{"compound": "Mo6 Ti1 V5", "space_group": "#71", "method": "r2SCAN meta-GGA", "hyperbolic window width [eV]": 0.00, "mean ε2 over 800–2500 nm (interband only, no Drude term)": 36}
{"compound": "Au1 Ca2 Cu1 P2", "space_group": "#187", "method": "r2SCAN meta-GGA", "reflectance at 450 nm [%]": 44, "reflectance at 550 nm [%]": 48, "reflectance at 633 nm [%]": 47, "reflectance at 650 nm [%]": 46}
{"compound": "alpha-EuB3O6", "method": "r2SCAN meta-GGA", "mean atoms-in-molecules (AIM) basin volume for Eu [Å^3]": 14.7, "mean atoms-in-molecules (AIM) basin volume for B [Å^3]": 1.4, "mean atoms-in-molecules (AIM) basin volume for O [Å^3]": 13.6}
{"compound": "TlMgNpCl6", "space_group": "P-31c", "method": "r2SCAN+U", "μ_0M_s [T]": 0.16}
{"compound": "Ag1 Br4 Cu1 Li2", "space_group": "#31", "method": "r2SCAN+rVV10", "nearest-neighbour Cu–Br distance [Å]": 2.43, "nearest-neighbour Li–Br distance [Å]": 2.50, "nearest-neighbour Ag–Br distance [Å]": 2.69}
{"compound": "La2 O5 Sn1", "space_group": "#55", "method": "r2SCAN meta-GGA", "a-axis hole mass mh,a [m₀]": 1.3, "c-axis hole effective mass [m₀]": 3.2, "hole eff. mass (b direction) [m₀]": 4.6}
{"compound": "Cu1 La2 N2", "space_group": "#139", "method": "r2SCAN meta-GGA", "ε″ (interband, 3 eV)": 3.7, "ε″ (interband, 5 eV)": 5.3}
{"compound": "K2Ag2PuS4", "space_group": "C2/m", "method": "r2SCAN meta-GGA", "n(K 3p) per atom summed over filled states": 6.0, "occupied K 3p band center relative to the valence band maximum [eV]": -13.71, "n(Ag 4d) per atom summed over filled states": 9.8, "occupied Ag 4d band center relative to the valence band maximum [eV]": -3.64, "n(Pu 6d) per atom summed over filled states": 2.4, "n(Pu 5f) per atom summed over filled states": 5.1}
{"compound": "Ba1 O7 Pr2 Sc2", "space_group": "#136", "method": "r2SCAN meta-GGA", "G [GPa]": 74.6, "E [GPa]": 191, "Poisson ratio": 0.28, "crystal density [g/cm³]": 5.95, "bulk modulus (K) [GPa]": 145, "universal anisotropy index (5G_V/GR + KV/KR − 6)": 0.05}
{"compound": "Mg3Rh2Ag3", "space_group": "P-62m", "method": "r2SCAN meta-GGA", "(ρλ)_max (worst transport axis) [×10⁻¹⁶ Ω m²]": 17.4}
{"compound": "KTl(SH)2", "space_group": "I4/m", "method": "r2SCAN meta-GGA", "n(K 3p) per atom summed over filled states": 6.0, "occupied K 3p band center relative to the valence band maximum [eV]": -13.36, "n(Tl 6s) per atom summed over filled states": 1.9, "occupied Tl 6s band center relative to the valence band maximum [eV]": -4.09, "n(Tl 6p) per atom summed over filled states": 1.0, "n(H 1s) per atom summed over filled states": 0.5}
{"compound": "Nb1 Ni6 Zn5", "space_group": "#10", "method": "r2SCAN meta-GGA", "real part of the relative permittivity at 633 nm": -1.0, "imaginary part of the dielectric function at 633 nm": 27}
{"compound": "Cs3BiV2O8", "space_group": "P-3m1", "method": "r2SCAN shifted to the HSE06 gap", "real part of the refractive index at 589 nm with the electric field perpendicular to c": 2.02, "RI at 589 nm (along c)": 2.01}
{"compound": "Ba1 Cs1 O4 Pa1", "space_group": "#107", "method": "r2SCAN meta-GGA", "formation energy relative to the convex hull [meV per atom]": 39, "cohesive energy Ec [eV/atom]": 6.12, "crystal density [g/cm³]": 6.75, "E_form (SOC) [eV/atom]": -3.214}
{"compound": "Br6 Mg1 Tc1", "space_group": "#162", "method": "r2SCAN+rVV10", "formation energy relative to the convex hull [meV per atom]": 25, "cohesive energy Ec [eV/atom]": 3.14, "crystal density [g/cm³]": 4.26}
{"compound": "Cl3 La2", "space_group": "#12", "method": "r2SCAN+rVV10", "electron density-of-states effective mass [m₀]": 4.5, "NC (300 K) [per cm³]": 2.4e+20, "energy separation to the next conduction band [eV]": 0.08, "hole effective mass mp* [m₀]": 3.6, "density-of-states mass md* for holes [m₀]": 4.5, "effective valence band density of states (300 K) [per cm³]": 2.4e+20}